Computed values

Al4IrNiLu2 (Amm2), 1 + 1 superlattice by DFT-r2SCAN => formation energy per atom -0.81 eV per atom
TaNb2In (P2/c), 2 + 2 superlattice by DFT-r2SCAN => volume per atom 19.6 Å3/atom